DFT results

r²SCAN+rVV10 predicts that BaMgMo6S8 [P1] has a calculated smallest direct gap of 1.45 eV.